Simulation summary

hybrid DFT (HSE06) run on LiNbO3-type MgTiO3 (R3c, #161), Ti-site Pd (Pd_Ti), 1 out of 8 finished: calculated widest DOS gap near the Fermi level E_F = 3.461 eV, calculated gap between the highest occupied and lowest unoccupied levels = 3.461 eV; vs lab value: undoped MgTiO3 (geikielite, R-3): band gap = 3.7 eV
vdW-DF3-opt2 run on BaTlSb (P63mc) finished: direction-averaged hole mass m_h (harmonic mean) = 0.484 m_e
DD-RSH-CAM run on scheelite-type BaMoO4 (I4_1/a, #88), Mo-site Zr (Zr_Mo), 1 out of 4 (remark: doubtful) finished: calculated widest DOS gap near the Fermi level E_F = 4.630 eV; vs lab value: undoped BaMoO4 (scheelite, I41/a): optical gap = 4.3 eV (powder, solid-state synthesis at 900 C, crystallite size 154 nm, UV-Vis absorption)
HSE03 run on NiGeO3(11-20) (R-3, #148), 7.4 Å slab finished: calculated E_g = 3.28 eV
DFT (r2SCAN) run on Cd6Zn6S9Te2Se (P31m, #157) finished: ΔH_f = -0.78 eV atom⁻¹
DFT (r2SCAN) run on Pd3Ag4(100) (Immm, #71), 5.6 Å slab finished: avg. NN distance r_NN = 2.768 angstrom, height difference between the highest and lowest nuclei in the film = 4.295 angstrom, shortest interatomic contact = 2.748 angstrom
DFT (LDA) run on YBr3 (R-3, #148), isolated sheet, number of layers: 4 finished: E_vac − E_VBM = 7.47 eV
HSE12s run on BaPdRhGe2 (I-4m2, #119), Pd-site Au (Au_Pd), 1 out of 5 finished: density of states N(E) averaged over approximately E_F ± 0.4 eV = 0.531 states/eV per atom
hybrid DFT (HSE06) run on CaAuZn2, thin film exposing the (010) face, thickness ≈ 10 Å, indices referred to the ordered cell, Mg substituted for the outermost Ca finished: calculated E_g = 0.00 eV
DFT (PBEsol) run on SrCaMg5Ag (Pm, #6) finished: density of states N(E) averaged over approximately E_F ± 0.4 eV = 0.552 states/eV per atom
DFT (PBEsol) run on CdSn2Te3 (I4/mmm, #139) finished: density of states N(E) averaged over approximately E_F ± 0.4 eV = 0.232 states/eV per atom
OFR2 run on CuInSn (P4/nmm, #129), neutral Cu antisite on the In site (Cu_In), 24-atom supercell, referenced to the pure elements (remark: doubtful: it includes the strain energy of another functional's geometry) finished: ΔE_f = 0.93 eV